Computed values

We ran r²SCAN+rVV10 on orthorhombic C$_{5}$H$_{5}$Br$_{2}$N [Pca2$_{1}$, orthorhombic] (at p = 3 GPa) and found that its theoretical smallest direct gap is 2.488 eV. When orthorhombic La$_{2}$NiSe$_{4}$ [Fmmm, orthorhombic] is calculated with r²SCAN0 (remark: doubtful: the k-points may have missed a band edge, or a crossing of bands), the theoretical band gap is 2.45 eV. When Sn3Se4 [C2/m] (-3% biaxial strain in the (001) plane) is calculated with HSE06 hybrid DFT, the density of states within about 0.2 eV of the Fermi level is 0.292 states/eV per atom. When tetragonal Ta$_{3}$Ni$_{4}$ [I4/mmm, tetragonal] (+0.8% (110) biaxial strain) is calculated with SevenNet-l3i5 (machine-learned potential), the energy relative to the unstrained cell is 1.774 meV/atom and the mean in-plane stress, positive in tension is 2.559 GPa. When Cd₄SeTeS₂ [#38] (+0.8% (100) biaxial strain) is calculated with r2SCAN meta-GGA, the energy relative to the unstrained cell is 0.717 meV/atom and the mean in-plane stress, positive in tension is 0.642 GPa. When orthorhombic Hf$_{3}$Ir$_{2}$PdZnIn$_{2}$ [Amm2, orthorhombic] is calculated with DFT (PBEsol), the volume is 17.6 Å³/atom. When monoclinic BaAs$_{3}$ [P2$_{1}$/c, monoclinic] is calculated with rMS-RPBEl, the median energy of the optical transitions is 3.386 eV. We ran r2SCAN meta-GGA on MnSb4Se7 [C2/m] (spins up-up-down) and found that its net magnetic moment is 0.14 μB/atom. When tetragonal Fe$_{3}$Co$_{3}$Pd$_{2}$ [P4mm, tetragonal] is calculated with EAM (force field), the bulk modulus is 182 GPa. When rhombohedral SnCd$_{4}$S$_{3}$Se$_{2}$ [R3m, rhombohedral] is calculated with PBE0, the theoretical smallest direct gap is 2.119 eV. We ran BEEF-vdW on monoclinic CaTiGe$_{2}$O$_{7}$ [C2, monoclinic] (remark: doubtful) and found that its mean electron effective mass is 3.02 m_e. When cubic Ta$_{5}$Nb$_{3}$ [Im$\bar{3}$m, cubic] is calculated with PBEsol+DMFT, the largest lasting moment of a d shell in the paramagnet is 0.129 μB, the largest instantaneous moment of a d shell is 1.735 μB and the mass enhancement of the quasiparticles is 1.045. When Bi2Ge2O7 [C2/m] is calculated with DFT-LDA, the volume is 14.1 Å³/atom. We ran DFT-LDA on tetragonal Li$_{2}$TlAsS$_{4}$ [I$\bar{4}$2m, tetragonal] and found that its median energy of the optical transitions is 4.457 eV. When monoclinic C$_{16}$H$_{10}$ZnN$_{4}$S$_{4}$ [C2, monoclinic] (+1% (010) biaxial strain) is calculated with MACE-MPA-0+D3(BJ) (machine-learned potential), the volume is 12.5 Å³/atom. When NbW4Mo2 [Cm] (-1.5% biaxial strain in the (001) plane) is calculated with SevenNet-0 (machine-learned potential), the volume is 16.3 Å³/atom. When orthorhombic Nb$_{5}$Mn [Cmmm, orthorhombic] is calculated with PET-OMat-S (machine-learned potential), the lowest optical phonon at the zone centre (negative if imaginary) is 115.3 cm⁻¹. When tetragonal MgSc$_{2}$Fe [P4/mmm, tetragonal] (+1% (001) biaxial strain) is calculated with r2SCAN meta-GGA (remark: doubtful), the mean Fermi velocity is 3.379 10⁵ m/s. We ran PBEsol+SOC on rhombohedral Na$_{3}$ScCl$_{6}$ [R3, rhombohedral] (remark: doubtful) and found that its mean electron effective mass is 5.64 m_e. We ran HSE06 hybrid DFT on hexagonal Zr$_{2}$SnC [P6$_{3}$/mmc, hexagonal] (keeping the Zr$_{2}$GeC lattice) (remark: doubtful) and found that its density of states within about 0.2 eV of the Fermi level is 0.245 states/eV per atom, its shear modulus (Hill average) is 116.7 GPa, its Poisson's ratio (Hill average) is 0.264, its longitudinal speed of sound in a polycrystal is 6.770 km/s, its transverse speed of sound in a polycrystal is 3.834 km/s and its elastic Debye temperature is 499.9 K. When In4Al3As4P3 [R3m] (at 1.5 GPa) is calculated with HSE06 hybrid DFT, the theoretical band gap is 1.36 eV. When a sheet of As5P (+0.75% biaxial strain in its plane) is calculated with DFT-LDA (remark: doubtful: the gap is so narrow that the bands may be inverted), the mean electron effective mass is 0.28 m_e. When orthorhombic Hg$_{2}$Zn$_{3}$S$_{2}$Se$_{3}$ [Imm2, orthorhombic] is calculated with DFT (PBEsol), the bulk modulus is 63 GPa. We ran DFT-LDA on trigonal Pb$_{3}$ZnS$_{2}$Se$_{2}$ [P3m1, trigonal] (remark: doubtful: it includes the strain energy of another functional's geometry) and found that its formation energy is -0.38 eV/atom.